First-principles data

## Mn-Co compound MnCo (No. 187)
DFT-r2SCAN results
DOS within ~0.2 eV of EF: 1.274 states/eV per atom
Fermi-surface average of vF: 3.232 10⁵ m/s

## niobium tin sulfide NbSnS4 (No. 10)
PBE+D3(BJ) results
DOS within ~0.2 eV of EF: 0.446 states/eV per atom